Simulation summary

[RPA@PBEsol//r2SCAN+rVV10] AlCl3 adsorbed on α-quartz SiO2(0001) with 9.7 F per nm², coverage 0.70 per nm², intact (remark: not checked against measurements; counts from the monomer, though the vapour can be largely dimers): adsorbate binding energy Eb (more negative = stronger binding) = -0.49 eV